Calculated properties

compound & space group & theory & remark & result \\
\hline
ErMnO3 & Pnma, No. 62 & r2SCAN+U & without scattering by spins & lattice thermal conductivity along the a axis at 300 K from the Boltzmann transport equation with r2SCAN+U 4.54 W m⁻¹ K⁻¹; r2SCAN+U phonon thermal conductivity in the b direction at 300 K from the Boltzmann transport equation 5.54 W m⁻¹ K⁻¹; r²SCAN+U Boltzmann transport lattice thermal conductivity κ_lat along [001] at 300 K 5.11 W m⁻¹ K⁻¹; largest eigenvalue of κ_lat (r2SCAN+U, phonon BTE, T = 300 K) 5.54 W m⁻¹ K⁻¹; κ_l,avg (300 K, isotopically pure, BTE, r²SCAN+U) 5.10 W m⁻¹ K⁻¹ \\
Sr4SnN4 & P-1, No. 2 & r2SCAN+U & - & lattice thermal conductivity along the a axis at 300 K from the Boltzmann transport equation with r2SCAN+U 3.02 W m⁻¹ K⁻¹; r2SCAN+U phonon thermal conductivity in the b direction at 300 K from the Boltzmann transport equation 2.54 W m⁻¹ K⁻¹; r²SCAN+U Boltzmann transport lattice thermal conductivity κ_lat along [001] at 300 K 2.46 W m⁻¹ K⁻¹; largest eigenvalue of κ_lat (r2SCAN+U, phonon BTE, T = 300 K) 3.20 W m⁻¹ K⁻¹; Λ_50 (r2SCAN+U phonon BTE, 300 K) 30.5 nm; κ_l,avg (300 K, isotopically pure, BTE, r²SCAN+U) 2.74 W m⁻¹ K⁻¹ \\
NaMn3(CO3)4 & R32, No. 155 & r2SCAN+U & without scattering by electrons or spins; metallic, and in good metals electrons carry most of the heat; the lattice part leaves out scattering by electrons, so may be too high & lattice thermal conductivity along the a axis at 300 K from the Boltzmann transport equation with r2SCAN+U 1.56 W m⁻¹ K⁻¹; r2SCAN+U phonon thermal conductivity in the b direction at 300 K from the Boltzmann transport equation 1.56 W m⁻¹ K⁻¹; r²SCAN+U Boltzmann transport lattice thermal conductivity κ_lat along [001] at 300 K 1.98 W m⁻¹ K⁻¹; largest eigenvalue of κ_lat (r2SCAN+U, phonon BTE, T = 300 K) 1.98 W m⁻¹ K⁻¹; κ_l,avg (300 K, isotopically pure, BTE, r²SCAN+U) 1.71 W m⁻¹ K⁻¹ \\
NaCrO2 & P63/mmc, No. 194 & r2SCAN+U & without scattering by spins & lattice thermal conductivity along the a axis at 300 K from the Boltzmann transport equation with r2SCAN+U 33.07 W m⁻¹ K⁻¹; r2SCAN+U phonon thermal conductivity in the b direction at 300 K from the Boltzmann transport equation 33.07 W m⁻¹ K⁻¹; r²SCAN+U Boltzmann transport lattice thermal conductivity κ_lat along [001] at 300 K 11.48 W m⁻¹ K⁻¹; largest eigenvalue of κ_lat (r2SCAN+U, phonon BTE, T = 300 K) 33.07 W m⁻¹ K⁻¹; κ_l,avg (300 K, isotopically pure, BTE, r²SCAN+U) 26.16 W m⁻¹ K⁻¹ \\
CrVO4 & C2/m, No. 12 & r2SCAN+U & without scattering by spins & lattice thermal conductivity along the a axis at 300 K from the Boltzmann transport equation with r2SCAN+U 7.89 W m⁻¹ K⁻¹; r2SCAN+U phonon thermal conductivity in the b direction at 300 K from the Boltzmann transport equation 14.16 W m⁻¹ K⁻¹; r²SCAN+U Boltzmann transport lattice thermal conductivity κ_lat along [001] at 300 K 5.98 W m⁻¹ K⁻¹; largest eigenvalue of κ_lat (r2SCAN+U, phonon BTE, T = 300 K) 14.16 W m⁻¹ K⁻¹; κ_l,avg (300 K, isotopically pure, BTE, r²SCAN+U) 9.39 W m⁻¹ K⁻¹ \\
MgPt3O6 & Cmmm, No. 65 & r2SCAN+U & - & lattice thermal conductivity along the a axis at 300 K from the Boltzmann transport equation with r2SCAN+U 30.77 W m⁻¹ K⁻¹; r2SCAN+U phonon thermal conductivity in the b direction at 300 K from the Boltzmann transport equation 22.71 W m⁻¹ K⁻¹; r²SCAN+U Boltzmann transport lattice thermal conductivity κ_lat along [001] at 300 K 38.68 W m⁻¹ K⁻¹; largest eigenvalue of κ_lat (r2SCAN+U, phonon BTE, T = 300 K) 38.68 W m⁻¹ K⁻¹; Λ_50 (r2SCAN+U phonon BTE, 300 K) 113.1 nm; κ_l,avg (300 K, isotopically pure, BTE, r²SCAN+U) 31.12 W m⁻¹ K⁻¹ \\
Sr2NiUO6 & P21/c, No. 14 & r2SCAN+U & without scattering by spins & lattice thermal conductivity along the a axis at 300 K from the Boltzmann transport equation with r2SCAN+U 3.35 W m⁻¹ K⁻¹; r2SCAN+U phonon thermal conductivity in the b direction at 300 K from the Boltzmann transport equation 3.02 W m⁻¹ K⁻¹; r²SCAN+U Boltzmann transport lattice thermal conductivity κ_lat along [001] at 300 K 3.22 W m⁻¹ K⁻¹; largest eigenvalue of κ_lat (r2SCAN+U, phonon BTE, T = 300 K) 3.42 W m⁻¹ K⁻¹; κ_l,avg (300 K, isotopically pure, BTE, r²SCAN+U) 3.22 W m⁻¹ K⁻¹ \\
Cd3CoFe8O16 & P-4m2, No. 115 & r2SCAN+U & without scattering by spins & lattice thermal conductivity along the a axis at 300 K from the Boltzmann transport equation with r2SCAN+U 8.13 W m⁻¹ K⁻¹; r2SCAN+U phonon thermal conductivity in the b direction at 300 K from the Boltzmann transport equation 8.13 W m⁻¹ K⁻¹; r²SCAN+U Boltzmann transport lattice thermal conductivity κ_lat along [001] at 300 K 8.19 W m⁻¹ K⁻¹; largest eigenvalue of κ_lat (r2SCAN+U, phonon BTE, T = 300 K) 8.19 W m⁻¹ K⁻¹; κ_l,avg (300 K, isotopically pure, BTE, r²SCAN+U) 8.23 W m⁻¹ K⁻¹ \\
Tb2NiMnO6 & P21/c, No. 14 & r2SCAN+U & without scattering by spins & lattice thermal conductivity along the a axis at 300 K from the Boltzmann transport equation with r2SCAN+U 7.17 W m⁻¹ K⁻¹; r2SCAN+U phonon thermal conductivity in the b direction at 300 K from the Boltzmann transport equation 6.91 W m⁻¹ K⁻¹; r²SCAN+U Boltzmann transport lattice thermal conductivity κ_lat along [001] at 300 K 7.55 W m⁻¹ K⁻¹; largest eigenvalue of κ_lat (r2SCAN+U, phonon BTE, T = 300 K) 8.14 W m⁻¹ K⁻¹; κ_l,avg (300 K, isotopically pure, BTE, r²SCAN+U) 7.41 W m⁻¹ K⁻¹ \\
MgCr2O4 & Fd-3m, No. 227 & r2SCAN+U & without scattering by spins & lattice thermal conductivity along the a axis at 300 K from the Boltzmann transport equation with r2SCAN+U 58.84 W m⁻¹ K⁻¹; r2SCAN+U phonon thermal conductivity in the b direction at 300 K from the Boltzmann transport equation 58.84 W m⁻¹ K⁻¹; r²SCAN+U Boltzmann transport lattice thermal conductivity κ_lat along [001] at 300 K 58.84 W m⁻¹ K⁻¹; largest eigenvalue of κ_lat (r2SCAN+U, phonon BTE, T = 300 K) 58.84 W m⁻¹ K⁻¹; κ_l,avg (300 K, isotopically pure, BTE, r²SCAN+U) 59.97 W m⁻¹ K⁻¹ \\
LiNiSbO4 & Imma & r2SCAN+U & without scattering by spins & lattice thermal conductivity along the a axis at 300 K from the Boltzmann transport equation with r2SCAN+U 13.10 W m⁻¹ K⁻¹; r2SCAN+U phonon thermal conductivity in the b direction at 300 K from the Boltzmann transport equation 20.93 W m⁻¹ K⁻¹; r²SCAN+U Boltzmann transport lattice thermal conductivity κ_lat along [001] at 300 K 13.26 W m⁻¹ K⁻¹; largest eigenvalue of κ_lat (r2SCAN+U, phonon BTE, T = 300 K) 20.93 W m⁻¹ K⁻¹; κ_l,avg (300 K, isotopically pure, BTE, r²SCAN+U) 16.05 W m⁻¹ K⁻¹ \\